Formula; Case; Functional; Remark; Weakening of adsorption relative to the clean surface (positive if weaker) [eV]
NH₃ adsorbed on the Ru(0001) surface with 2.5 preadsorbed acetylacetonate ligands per nm²; 1.59 nm² cell, acac: acetylacetonate; optB88-vdW//rev-vdW-DF2; "the same calculation in rev-vdW-DF2 missed its lab check on clean surfaces; the clean surface's cell may differ in width"; -0.35
HF adsorbed on F-precovered Mo(321) with 10.8 F atoms per nm²; surface cell area 1.11 nm²; rev-vdW-DF2; "this method missed its lab check on clean surfaces; it binds differently on the clean surface"; 0.31
CO on Si-terminated tetragonal MoSi₂(112) with 2.4 preadsorbed Cl atoms per nm²; surface cell area 1.65 nm²; RPBE//rev-vdW-DF2; "the same calculation in rev-vdW-DF2 missed its lab check on clean surfaces; the clean surface's cell may differ in width"; -0.17
H₂ on MeCp-covered Ir(111) (MeCp coverage 1.2 nm⁻²); surface cell area 1.61 nm²; optB88-vdW//rev-vdW-DF2; "the same calculation in rev-vdW-DF2 missed its lab check on clean surfaces; the clean surface's cell may differ in width"; -0.05
SiH3 adsorbed on Si-terminated NiSi2(111) precovered with 3.3 acac per nm²; 1.54 nm² cell, acac: acetylacetonate; optB88-vdW//rev-vdW-DF2; "the same calculation in rev-vdW-DF2 missed its lab check on clean surfaces; the clean surface's cell may differ in width"; 0.20
CH3 adsorbed on Al-terminated θ-CuAl2(001) precovered with 2.2 acac per nm²; 1.83 nm² cell, acac: acetylacetonate; rev-vdW-DF2; "this method missed its lab check on clean surfaces; the surface itself rearranges; the layer rearranges into a higher form than its reference, and a lower one may exist; the layer has a lower arrangement that the search missed; the clean surface's cell may differ in width"; 0.09
iPr-dad adsorbed on Co/Si-terminated CoSi(100) precovered with 15.4 Si per nm²; 1.56 nm² cell, iPr-dad: 1,4-diisopropyl-1,4-diazabutadiene; r²SCAN+rVV10//rev-vdW-DF2; "the same calculation in rev-vdW-DF2 missed its lab check on clean surfaces; the surface itself rearranges; an adsorbed state may be short-lived; the energy of spin polarization is rev-vdW-DF2's; the layer is metastable; the slab's lower magnetic state isn't used"; 0.23
Ni(cyclo[CCHCHCHCH])(CH2CHCH2) adsorbed on Al/Ni-terminated NiAl(110) precovered with 0.6 Ni(Cp) per nm²; surface cell area 1.64 nm²; RPBE//rev-vdW-DF2; "the same calculation in rev-vdW-DF2 missed its lab check on clean surfaces; the clean surface's cell may differ in width"; 0.10
HCO on Rh(111) with 9.9 preadsorbed CO per nm²; surface cell area 1.01 nm²; rev-vdW-DF2; "this method missed its lab check on clean surfaces; an adsorbed state may be short-lived"; 0.40
Co(acac)2 adsorbed on Al/Co-terminated CoAl(110) precovered with 4.4 C2H5 per nm²; 1.6 nm² cell, acac: acetylacetonate; RPBE//rev-vdW-DF2; "the same calculation in rev-vdW-DF2 missed its lab check on clean surfaces; it binds differently on the clean surface"; -0.04
atomic Si adsorbed on Si-terminated C54-TiSi2(111) precovered with 8.8 Si per nm²; surface cell area 1.36 nm²; optB88-vdW//rev-vdW-DF2; "the same calculation in rev-vdW-DF2 missed its lab check on clean surfaces; the surface itself rearranges"; 0.43
atomic H adsorbed on Ru/Si-terminated CsCl-type RuSi(110) precovered with 1.2 dmbd per nm²; 1.7 nm² cell, dmbd: 2,3-dimethylbutadiene; rev-vdW-DF2; "this method missed its lab check on clean surfaces; the clean surface's cell may differ in width"; -0.09